HISS predicts that a-InGaZnO4 with interstitial H (EF at CBM, ½H2 as reference state, 168-atom structure no. 5) (remark: a learned potential made the glass; not checked against measurements) has a formation energy at the most stable site (charge +1) of -0.59 eV and a formation energy at the most stable site (charge -1, counting only the hydride at -1) of 0.22 eV.